DFT results

Within DFT-r2SCAN, Co₂Mn₉Pt in P3̄m1 (remark: doubtful: it includes the strain energy of another functional's geometry) is found to have an energy of mixing from Mn3Co and Mn3Pt in the Pm-3m structure of 190.9 meV/atom.